Calculations on an O atom (neighbours In at 2.04 Å (which has 5 O), Zn at 2.04 Å (4 O), Zn at 2.05 Å (5 O), Zn at 2.43 Å (5 O), Zn at 2.45 Å (5 O)) in a-In-Zn-O (cation ratio In:Zn = 1:3) (quenched structure 2, no defects, broadening of 1 eV, energy axis shifted so the ZnO peak matches experiment) with r²SCAN with a full core hole (remark: such values missed their lab check; a learned potential made the glass) yield an E_onset (O K-edge, σ = 0.25 Mb) of 531.04 eV, an O K-edge XAS centroid (528–548 eV) of 538.07 eV and a photon energy hν of the single maximum in the O K-edge photoabsorption cross-section of 534.8 eV. With HSE06, we obtain for Te-alloyed polar Pca2₁ HfO2 with Te on 3.12% of cation sites (σ = 0, Hf31TeO64 SQS (one configuration), monodomain, direction 1 = longest axis, direction 3 = +P defined from the fluorite structure) (remark: not checked against measurements) a stiffness matrix element C44 of 99 GPa, a stiffness matrix element C55 of 92 GPa and a stiffness matrix element C66 of 131 GPa. With PBEsol ΔSCF on HSE06 geometries, we obtain for an O atom (bonded to 1 Si at 1.57 Å and 1 Hf at 1.95 Å with an angle of 165°; 2.6 Å from the defect's centre; 0.7 Å into the amorphous SiO2 from the interface) at an O vacancy (charge -2; 1.8 Å into the monoclinic HfO2 from the interface) in a stack of monoclinic HfO2(001)/amorphous SiO2 stack (remark: atoms' shifts narrowly missed their lab check; one small model of the interface; includes this model's interface dipole) a ΔEB(O 1s) relative to the average inside defect-free monoclinic HfO2 of -0.60 eV, an initial-state part of the O 1s XPS chemical shift, measured from the mean line position within the monoclinic HfO2 with the defect absent of -1.29 eV and a final-state relaxation contribution to the O 1s BE shift relative to the average for atoms inside pristine monoclinic HfO2 of 0.69 eV. With transition-state theory on HSE06-D3(BJ)//r²SCAN+rVV10, we obtain for the reaction NH2* + butanal → N=C4H8* + H2O on (3 NH2 + 1 NH3) per 4 top Al atoms on AlN(0001) (1.00 nm² supercell, gas pressure 10 Pa) (remark: r2SCAN+rVV10 missed its lab check on sticking probabilities; a higher saddle may lie on the way; a lower path may exist; a lower, reacted state exists; other bonds change too; the polar slab has an unscreened field; with estimated vibrations) a log₁₀ of the net reaction rate per surface site (s⁻¹) at 150 °C, side reactions ignored of -20.3, a log₁₀ of the net reaction rate per surface site (s⁻¹) at 250 °C, side reactions ignored of -16.7, a log₁₀ of the net reaction rate per surface site (s⁻¹) at 350 °C, side reactions ignored of -14.3 and a log₁₀ of the net reaction rate per surface site (s⁻¹) at 450 °C, side reactions ignored of -12.5.